spinel zinc gallate in Fd-3m, Ga self-interstitial by DD-RSH-CAM => E(3+/2+) - E_VBM 4.70 eV, E_CBM - E(3+/2+) 1.14 eV, E(2+/+) - E_VBM 4.97 eV, E_CBM - E(2+/+) 0.88 eV
Ga4Sb3As in P-43m, O on As's site by r2SCAN+rVV10 with HSE06 band edges => zero-phonon line for electron capture in charge state +1 0.24 eV, relaxation energy for electron capture in charge state +1 0.04 eV, photoluminescence peak energy for radiative recombination of a conduction-band electron with the defect in charge state +1 0.20 eV, PL FWHM (300 K, electron capture, initial charge +1) 0.10 eV
rhombohedral AlCdSbTe in R3m, Cd-site vacancy by r2SCAN+rVV10 with HSE06 band edges (remark: further charges may be stable) => E(-/2-) - E_VBM 0.80 eV, E_CBM - E(-/2-) 0.98 eV
triclinic AlK3P2 in P-1, C-on-P substitution, 2i site at (0.28, 0.78, 0.86) by r2SCAN+rVV10 with HSE06 band edges => unpaired-electron count n_unp at a net charge of +2 1, unpaired-electron count n_unp at a net charge of +1 0.00, unpaired-electron count n_unp at a net charge of 0 1, unpaired-electron count n_unp at a net charge of -1 0.00
BiCo2BP2O10 in P21/m, (010) surface, ending in half a plane of O over half a plane of O, P, Co, O, O, BiBO2, O, O, Co, P and 2 O by r2SCAN+U => site-projected magnetic moment of the outermost Co atoms 2.52 μ_B
tetragonal Zn3Mg2SeS4 in I-4m2, Zn-site vacancy, Wyckoff position 2a (0, 0, 0) by r2SCAN with HSE06 band edges (remark: further charges may be stable) => E(4+/2+) - E_VBM 0.01 eV, E_CBM - E(4+/2+) 3.52 eV, E(2+/0) - E_VBM 0.78 eV, E_CBM - E(2+/0) 2.75 eV, E(-/2-) - E_VBM 1.57 eV, E_CBM - E(-/2-) 1.96 eV
monoclinic barium disulfide in C2/c, Ba-site vacancy by r2SCAN+rVV10 with HSE06 band edges (remark: further charges may be stable) => E(-/2-) - E_VBM 1.17 eV, E_CBM - E(-/2-) 1.54 eV
CdZn3S4 in P-43m, interstitial Zn, in the growth that favours it most by r2SCAN with HSE06 band edges (remark: further charges may be stable) => formation energy at the VBM for charge state +2 -1.31 eV, formation energy at the VBM for charge state 0 3.93 eV
monoclinic KB21H18 in C2, B-site vacancy, 4c (0.24, 0.19, 0.37) by r2SCAN with HSE06 band edges => E(+/0) - E_VBM 1.01 eV, E_CBM - E(+/0) 4.42 eV, E(0/-) - E_VBM 2.81 eV, E_CBM - E(0/-) 2.62 eV
orthorhombic Y3Gd5O12 in I212121, (101) surface, YO3 termination above 2 Gd, from the bulk band edges by hybrid DFT (HSE06) => ionization potential (IP) 5.63 eV
orthorhombic copper germanium telluride in Imm2, arsenic dissolved at low concentration by r2SCAN+rVV10 (remark: it replaces Te; with a chemical potential of -0.14 eV for the replaced atom) => enthalpy of dissolution of the solute from its elemental form -0.10 eV
BaMnO(BO3) in Pnma, (101) surface, ending in O (out of BaO3) over B, Ba, BaO2 (out of BaO3) and O by r2SCAN+U => surface energy σ 0.76 J/m²
SrSnS3 in Pnma, (101) surface, ending in S over Sr by DFT (r2SCAN) => surface energy σ 0.47 J/m²
rhombohedral Al4CuPd3 in R3, (10-11) surface, CuAl termination above PdAl and, on the other side, PdAl termination above PdAl and PdAl by DFT (r2SCAN) => averaged surface energy E_surf 1.52 J/m², mean direction-averaged surface stress (tensile positive) 1.3 N/m
monoclinic LaBaBS4 in P21/m, (10-1) surface, La termination above 2 S by DFT (r2SCAN) => directionally averaged tensile surface stress 0.5 N/m
monoclinic La3SbO3 in C2/m, (10-2) surface, 2 O termination above LaO, from the bulk band edges by DFT (r2SCAN) => ionization potential (IP) 3.00 eV